First-principles data

| crystal | case | theory | remark | result |
|---|---|---|---|---|
| CH₃OH* → CH₂OH* + H* on Ir(111) precovered with 7.8 Cl/nm² | periodic surface cell of 1.03 square nanometres | rev-vdW-DF2 | the barrier may be too high, as the path starts above the reactants' lowest state; the layer rearranges into a higher form than its reference, and a lower one may exist; the search may have missed a lower arrangement of the layer | C-H distance in the transition state (breaking bond) 1.68 Å; magnitude of the transition state's imaginary frequency (rigid slab) 559 cm-1; net Bader charge on the adsorbate in the transition state 0.25 e; zero-point correction to the forward barrier -0.14 eV |
| the reaction cyclo[C(CHCH2)CHCHCHCH]* → cyclo[C(CHCH2)CCHCHCH]* + H* on Al-terminated NiAl(100) | - | rev-vdW-DF2 | - | C-H distance in the transition state (breaking bond) 1.54 Å; magnitude of the transition state's imaginary frequency (rigid slab) 1350 cm-1; net Bader charge on the adsorbate in the transition state -2.93 e; zero-point correction to the forward barrier -0.18 eV |
| CH₃CH₂I* → CH₂CH₂I* + H* on Mo(110) precovered with 1.8 CH₂CHCHCH₂/nm² | periodic surface cell of 1.12 square nanometres | rev-vdW-DF2 | the layer has a lower arrangement that the search missed; the saddle is mainly another motion than the bond's breaking; further bonds break past the saddle | C-H distance in the transition state (breaking bond) 1.12 Å; magnitude of the transition state's imaginary frequency (rigid slab) 193 cm-1; net Bader charge on the adsorbate in the transition state -0.33 e; zero-point correction to the forward barrier -0.04 eV |
| the reaction CH2CH* → CH2C* + H* on Rh(100) | - | rev-vdW-DF2 | - | C-H distance in the transition state (breaking bond) 1.46 Å; magnitude of the transition state's imaginary frequency (rigid slab) 627 cm-1; net Bader charge on the adsorbate in the transition state -0.35 e; zero-point correction to the forward barrier -0.09 eV |
| reaction Ru(acac)3* → Ru(CH₃C(O)CHC(CH₂)O)(acac)2* + H* on Ru(101̄5) precovered with 5.9 CO per nm² | 1.69 nm² cell, acac: acetylacetonate | rev-vdW-DF2 | - | C-H distance in the transition state (breaking bond) 1.35 Å; magnitude of the transition state's imaginary frequency (rigid slab) 383 cm-1; net Bader charge on the adsorbate in the transition state -0.84 e |
| the reaction cyclo[CH2CH2CH2CHCH2CH2CHCH]* → cod* + H* on Al/Cu-terminated η2-CuAl(001) (axes b < c < a) | cod: 1,5-cyclooctadiene | rev-vdW-DF2 | - | C-H distance in the transition state (breaking bond) 2.00 Å; magnitude of the transition state's imaginary frequency (rigid slab) 347 cm-1; net Bader charge on the adsorbate in the transition state -1.75 e; zero-point correction to the forward barrier -0.16 eV |
| *CH₃C(CH)N → *CH₂C(CH)N + *H on the Co/Si-terminated CoSi₂(110) facet | - | rev-vdW-DF2 | - | C-H distance in the transition state (breaking bond) 1.74 Å; magnitude of the transition state's imaginary frequency (rigid slab) 620 cm-1; net Bader charge on the adsorbate in the transition state -2.29 e; zero-point correction to the forward barrier -0.18 eV |
| the reaction CH3NH2* → CH2NH2* + H* on Mo/Si-terminated tetragonal MoSi2(110) | - | rev-vdW-DF2 | - | C-H distance in the transition state (breaking bond) 1.55 Å; magnitude of the transition state's imaginary frequency (rigid slab) 897 cm-1; net Bader charge on the adsorbate in the transition state -0.44 e; zero-point correction to the forward barrier -0.17 eV |